DFT results

Calculations on gaseous BHEt2 (name: diethylborane) with ωB97M-V without VV10//ωB97X-D3(BJ) (remark: not checked against measurements) yield a mean static electronic polarizability of 9.89 Å³.